DFT results

Compound, System, Theory, Remark, Result
"F-adsorbed Ru(10-10) (θ = 26.2 F/nm², initially adsorbate-free surface)", "removal of one surface atom as RuF4(g), 0.92 nm^2 surface supercell", r²SCAN+rVV10, "not checked against measurements; a rebuilt layer, which a real surface needn't reach; an upper bound; its electronic state is in doubt", "lowest-energy removal cost among the sites examined, any ligands taken off the surface 2.70 eV"
rock salt GaN with Zn on 12.5% of the cation sites and Ge on 12.5% of the cation sites, "stress-free, one quasi-random Ga36Zn6Ge6N48 cell", r²SCAN+rVV10, -, effective coordination number (ECN) of Ga 5.9; average bond length lav of Ga 2.104 angstrom; effective coordination number (ECN) of Ge 5.9; average bond length lav of Ge 2.034 angstrom; effective coordination number (ECN) of Zn 5.9; average bond length lav of Zn 2.181 angstrom